First-principles data

HSE06 run on F_O in amorphous In-Ga oxide (In:Ga = 1:2), at an O site with original bond lengths of 1.94 and 1.97 Å (Ga–O) and 2.19 Å (In–O) (remark: a learned potential made the glass; not checked against measurements; one site in one model) finished: reaction energy of filling the O vacancy (negative if favourable) (from ½F2, charge +2 when empty and +1 when filled, Fermi level at the conduction band minimum) = -3.81 eV
HSE06 run on O-site Cl dopant in amorphous InGaZnO (In/Ga/Zn = 1/1/2), O site originally coordinated by two Zn (1.94, 2.00 Å), one In (2.12 Å) and one Ga (2.14 Å) (remark: a learned potential made the glass; not checked against measurements; one site in one model; includes a lasting rearrangement of the glass) finished: reaction energy of filling the O vacancy (negative if favourable) (from ½Cl2, charge 0 when empty and +1 when filled, Fermi level at the conduction band minimum) = -1.91 eV, reaction energy of filling the O vacancy (negative if favourable) (from ½Cl2, charge +2 when empty and +1 when filled, Fermi level at the conduction band minimum) = -3.08 eV
HSE06 run on Cl_O in amorphous Ga-Zn oxide (Ga:Zn = 5:1), at an O site with original Ga–O bond lengths of 1.85, 1.85 and 1.89 Å (remark: a learned potential made the glass; not checked against measurements; one site in one model; a lower form of another sort isn't counted) finished: reaction energy of filling the O vacancy (negative if favourable) (from ½Cl2, charge 0 when empty and +1 when filled, Fermi level at the conduction band minimum) = 0.05 eV, reaction energy of filling the O vacancy (negative if favourable) (from ½Cl2, charge +2 when empty and +1 when filled, Fermi level at the conduction band minimum) = -0.29 eV
DD-PBE0 run on F on O's site in amorphous Ga-Zn oxide (Ga:Zn = 2:1), at an O site originally bonded to Ga at 1.84 Å, Ga at 1.88 Å, Zn at 1.96 Å (remark: a learned potential made the glass; not checked against measurements; one site in one model; includes a lasting rearrangement of the glass) finished: reaction energy of filling the O vacancy (negative if favourable) (from ½F2, charge 0 when empty and +1 when filled, Fermi level at the conduction band minimum) = -3.80 eV, reaction energy of filling the O vacancy (negative if favourable) (from ½F2, charge +2 when empty and +1 when filled, Fermi level at the conduction band minimum) = -6.09 eV
r2SCAN run on F on O's site in amorphous Ga-Zn oxide (Ga:Zn = 1:2), at an O site originally bonded to Ga at 1.77 Å, Zn at 1.90 Å, Zn at 1.96 Å (remark: a learned potential made the glass; not checked against measurements; one site in one model) finished: reaction energy of filling the O vacancy (negative if favourable) (from ½F2, charge 0 when empty and +1 when filled, Fermi level at the conduction band minimum) = -4.21 eV, reaction energy of filling the O vacancy (negative if favourable) (from ½F2, charge +2 when empty and +1 when filled, Fermi level at the conduction band minimum) = -5.14 eV